HSE06 ΔSCF run on SiO₂/Si₀.₅Ge₀.₅(001) system with the in-plane lattice parameter fixed to that of Si, Si atom (bonded to 3 O at 1.62 to 1.65 Å and 1 Si at 2.63 Å; 1.4 Å from the defect's centre; 3.3 Å into the amorphous SiO2 from the interface) at an O vacancy (charge 0; 3.0 Å into the amorphous SiO2 from the interface) in a stack (remark: atoms' shifts narrowly missed their lab check; one small model of the interface; the alloy is an ordered stand-in; the frozen core made Si's shifts 12% too large in test molecules) finished: ΔBE (Si 2p, same atom, with defect minus without) = -0.67 eV
DD-PBE0 on HSE06 geometries run on wurtzite ZnO (space group P63mc), Pd on Zn's site, charge -1, spin 1/2, about Cs symmetry, nucleus: Pd with 3 O at 2.10 to 2.31 Å, part of the defect and with the most spin finished: spin-up minus spin-down electron count in the atom's Voronoi cell = 0.760 electrons
DFT-r2SCAN run on amorphous Ga-Zn oxide (Ga:Zn = 1:5), Zn atom (bonded to 4 O; 3.60 Å from the defect) at an O vacancy holding one H (charge +1; as H on metal; the missing O was bonded to 1 Ga and 2 Zn; nearest metals Zn at 1.7 Å, Zn at 1.8 Å, Ga at 2.9 Å, Zn at 3.0 Å and Zn at 3.5 Å) (remark: such values missed their lab check; a learned potential made the glass) finished: ⁶⁷Zn NMR quadrupolar coupling parameter C_Q = 21.9 MHz, EFG tensor asymmetry = 0.47
r2SCAN+rVV10 run on SiO₂(101) (α-cristobalite, 4.9 single silanols/nm²), band of the torsion of OH bonded to Hf (the lower in wavenumber of 2 such; one mode per cell) at the reacting site after the step O-Hf(C5H5)(NMe2)(OH)* + H2O → O-Hf(C5H5)(OH)2* + HNMe2 (earlier: HfCp(NMe2)3 binds at O-H and loses NMe2 as HNMe2, then H2O replaces the grafted group's NMe2 with OH, releasing HNMe2), 1.6 nm² cell (remark: such values missed their lab check in r2SCAN+rVV10; the product may have lower forms; less sure, as it couples to atoms that were held) finished: harmonic frequency = 462 cm-1, ν̃_harm with H replaced by ²H = 350 cm-1
HSE06 ΔSCF on r2SCAN+rVV10 geometries run on pristine (1̄11) facet of m-ZrO₂, C atom (bonded to O and Co, and to O of the surface) of intact adsorbed dicobalt hexacarbonyl tert-butylacetylene, coverage 0.75 per nm² (remark: its lab check passed, but had no case like this; at best metastable, as a reacted form is lower; less sure, as electrons probably drifted into a level that the hole pulls down) finished: C 1s binding energy (referenced to the vacuum level of the adsorbate-free surface, calibrated to one measured line) = 292.36 eV
rev-vdW-DF2 run on cyclo[C(CH₂CH₃)(SiI₃)CHCHCHCH] on the mixed Ni/Si-terminated (010) surface of NiSi (b < a < c setting) finished: minimum bond length from adsorbed-species carbon to surface silicon = 1.93 Å, minimum bond length from adsorbed-species carbon to surface nickel = 2.15 Å, length of the longest C-C bond within the adsorbed species = 1.55 Å, r(C–Si) within the adsorbate = 2.00 Å, r(Si–I) within the adsorbate = 2.48 Å
B3LYP-D4/C-PCM run on Si–N bond cleavage in water of the SiRN model cluster Si(SiH₃)₃–NHSiH₃ by HF₂⁻, 3 further explicit waters, etchant at 1 mol/L, associative path (remark: this method missed its lab check; ωB97M-V's Si-N barriers are far below those from measured etch rates) finished: free-energy increase ΔG at 25 °C between the two states identified by ωB97M-V as setting the barrier = 59.5 kJ/mol
DFT-r2SCAN run on a-InGaZnO (In:Ga:Zn = 2:3:1), Ga atom (bonded to 5 O; 3.21 Å from the defect) at an O vacancy holding two H (charge 0; as two H on metals; the missing O was bonded to 1 In and 2 Ga; nearest metals Ga at 1.8 Å, In at 2.2 Å, Ga at 2.4 Å, Ga at 3.4 Å and Ga at 3.8 Å) (remark: such values missed their lab check; a learned potential made the glass) finished: ⁷¹Ga QCC (C_Q) = 18.1 MHz, EFG tensor asymmetry = 0.27
binary-encounter-Bethe (BEB) theory on Hartree-Fock orbitals with an ωB97M-V threshold run on gaseous B(CF3)Cl2, name: dichloro(trifluoromethyl)borane (remark: this method missed its lab check) finished: maximum total electron-impact ionization cross section = 10.9 Å²
PBE0-D4//rev-vdW-DF2 run on sublimation Mg2(thd)2(dmamp)2(s) → Mg2(thd)2(dmamp)2(g), molecular crystal, space group P-1, 1 formula unit per primitive cell (remark: the same calculation in rev-vdW-DF2 missed its lab check on differences between like compounds) finished: solid-to-gas enthalpy change at 298 K = 137.0 kJ/mol
RPBE//rev-vdW-DF2 run on the reaction Ir(acac)2* + O* → Ir(CH3C(O)CHC(CH2)O)(acac)* + OH* on Ir(100), acac: acetylacetonate (remark: this method puts whole depositions too far uphill) finished: reaction energy for separately adsorbed reactants and products = -0.47 eV
rev-vdW-DF2 run on reaction Al(N(CH3)2)(EtCp)* → Al(EtCp)* + N(CH3)2* on Al-terminated Ni2Al3(10-11) finished: d(Al–N) at the transition state for the bond being cleaved = 2.90 Å, absolute value of the transition-state imaginary frequency, frozen slab = 157 cm-1, q_ads(TS), net Bader charge = -2.09 e, ZPE difference between transition state and initial state = -0.04 eV
RPBE//rev-vdW-DF2 run on the reaction cyclo[C(CH3)(SiI2)CHCHCHCH]* → cyclo[C(CH3)(SiI)CHCHCHCH]* + I* on Si-terminated HfSi(210) (axes b < c < a) (remark: not checked against measurements) finished: reaction energy for separately adsorbed reactants and products = -0.78 eV
DFT-r2SCAN run on m-hafnium(IV) oxide, C_O-V_O complex, on the O site with 4 Hf neighbours at a mean 2.20 Å and the O site with 3 Hf neighbours at a mean 2.08 Å, net spin 1 μB at charge +1 and 0 μB at charge 0 (remark: one charge is never the lowest (negative U); the host also self-traps holes; such barriers missed their lab check, and real ones can be far lower) finished: height of the crossing point above the initial-state minimum in the configuration coordinate diagram, hole capture at q = 0 = 0.15 eV, Marcus barrier for valence-band hole capture by the 0 charge state = 0.11 eV
DFT-HSE06 run on N vacancy decorated with 2 H atoms in the interfacial region of Si₃N₄ on the polar faces of GaN, 1.4 Å into the amorphous Si3N4 from interface 2, the N face, (000-1), of GaN against Si3N4 (remark: one site in one model; the passivant doesn't stay bonded at the defect) finished: total spin magnetic moment (q = +3) = 0.00 Bohr magnetons
RPBE on rescaled r2SCAN geometries run on single O atom inserted into amorphous W₂N, in one cell, at the most stable site, with nearby atoms W 2.03, W 2.03, W 2.10, W 2.35 Å away, without zero-point energy (remark: not checked against measurements; a cell of the glass isn't fully settled; a most stable site has a host atom moved to another place, and a lower one may have been missed; a learned potential made the glass) finished: solution energy per atom at the energetically most favourable site, relative to spin-triplet O₂(g) = -2.39 eV
HSE06+D3(BJ)//r2SCAN+rVV10 run on a 4-atom Bi cluster on monolayer WS2, unreacted with the surface (remark: the same calculation in r2SCAN+rVV10 missed its lab check) finished: total energy difference, heaped or upright configuration minus flat-lying configuration = -1.50 eV
harmonic transition-state theory on RPBE//rev-vdW-DF2 run on surface reaction SiH₂Cl₂* → SiHCl₂* + H* over MnP-structured RhSi(011), Si-terminated, axes b < a < c, with a preadsorbed Cl density of 8.8 per nm², 1.58 nm² cell finished: common logarithm of the reaction probability per surface collision from the gas phase at 300 °C, layer blocking not included = -24.0
DFT (LDA) run on polar orthorhombic (Pca21) Hf0.5Zr0.5O2 with Lu on 6.25% of the cation sites and compensating vacancies on 1.56% of the O sites, (001) film at +2% biaxial strain, one quasi-random Hf15Zr15Lu2O63 cell, uniform polarization reversal through the tetragonal structure (remark: not checked against measurements; the tetragonal structure is no minimum here, so the path may pass by others) finished: energy offset of the reversed-polarization state from the starting state, without dopant migration = 8.9 meV per formula unit, switched charge density along c divided by two (Ps) = 46.7 μC cm⁻²
DFT-r2SCAN run on hexagonal La2O3 (space group P-3m1), Si on La's site, net spin 0 μB at charge +1 and 1 μB at charge 0 (remark: one charge is never the lowest (negative U); depends on the cell's size; such values missed their lab check) finished: Franck–Condon shift dFC in charge state +1, from the geometry of charge state 0 = 0.95 eV, Huang–Rhys factor S for relaxation in charge state +1 from the geometry of charge state 0 = 30, ħΩ (charge +1, +1/0 configuration coordinate) = 25 meV, ħΩ (charge 0, +1/0 configuration coordinate) = 24 meV
optB88-vdW on rev-vdW-DF2 geometries run on bare (100)-oriented TiN surface, ordered monolayer of the thiol C6HF5S (R-SH → RS* + ½ H2, R = pentafluorophenyl), 2.8 molecules per nm², 1 per cell (remark: not checked against measurements) finished: per-molecule reaction energy ΔEr (from the uncoated surface and gaseous reactant, ΔEr < 0 favorable) = -1.98 eV
DFT-PBEsol run on interfacial diffusion of C at the Ir(111)/TaN(0001) coincidence interface with Ta-terminated WC-type TaN, matched at 16:13 surface cells, rotated by 13.9°, TaN strained by 2.7% and 2.7% (remark: the same calculation in r2SCAN missed its lab check; an idealized interface) finished: diffusion activation energy along [1̄01], including any defect formation = 2.69 eV, diffusion activation energy along [12̄1], including any defect formation = 2.69 eV, activation energy in the easiest direction minus the bulk value = 0.96 eV, ΔQ + E_seg for the direction of lowest activation energy, with ΔQ = Qgb − Q_bulk = -1.14 eV
DFT-r2SCAN run on amorphous In-Zn oxide (In:Zn = 5:1), In atom (bonded to 5 O; 3.47 Å from the defect) at an O vacancy (charge 0; the missing O was bonded to 3 In and 1 Zn; nearest metals In at 2.0 Å, In at 2.2 Å, In at 2.5 Å, Zn at 3.3 Å and In at 3.5 Å) (remark: not checked against measurements; a learned potential made the glass; it may ionize in a larger cell; with the core hole its sign may differ) finished: In 1s binding energy shift without final-state effects, relative to the In average in the defect-free film = 0.64 eV, initial-state chemical shift of the In 1s XPS binding energy from the same atom's defect-free value = 0.09 eV
r2SCAN+rVV10 run on pristine Pd(111), C atom (in C6H18N3Ti; bonded to 3 H and N; one of 6 alike) of the adsorbed product of the step Ti(NMe2)4 → Ti(NMe2)3* + NMe2*, coverage 0.95 per nm² (remark: the product may have lower forms) finished: shortest C-H bond distance = 1.09 Å, longest C–H bond length = 1.10 Å, r(C-N) = 1.46 Å, height along the surface normal, measured from the adsorbate-free slab's topmost heavy atom = 3.0 Å